DFT results

When Cu₂Au₈Zn₃ (Cmmm) is calculated with r2SCAN meta-GGA, the DOS at the Fermi level (SOC included) is 0.25 per eV per atom. We ran r2SCAN meta-GGA on Ca2Ir4ZnP3 (P-4m2) and found that its dNN(Ir–P) is 2.24 Å, its dNN(Ir–Zn) is 2.44 Å and its dNN(Ca–Ir) is 3.07 Å. When PdAg₆Au (P4/mmm) is calculated with r2SCAN meta-GGA, the calculated band-gap energy is 0.00 eV. When TaCo (P63/mmc) is calculated with r2SCAN meta-GGA, the ε2^inter(3 eV) is 21 and the ε2^inter(5 eV) is 13.